Calculated properties

Boltzmann transport at a constant relaxation time (r2SCAN's bands fitted to HSE06's, without spin-orbit coupling) gives La$_3$Au$_3$Bi$_4$ intermetallic [#220] (temperature: 900, bands: hse06, doping: 20) a thermopower at 900 K for electron doping of 10²⁰ cm⁻³ within the constant scattering time approximation of -238 μV/K, an electron conductivity effective mass m*$_c$ (n = 10²⁰ cm⁻³, T = 900 K) of 0.33 m_0, a Fermi surface complexity factor at 900 K for an electron concentration of 10²⁰ cm⁻³ of 4.9, a (S²σ)_max for electron doping (CRTA, τ = 10 fs, T = 900 K) of 59.7 μW/(cm K²), a maximum n-type power factor along the best axis at 900 K (τ = 10 fs) of 59.7 μW/(cm K²) and an n-type power factor anisotropy at 900 K (best-axis peak over worst-axis value at the same doping) of 1.0.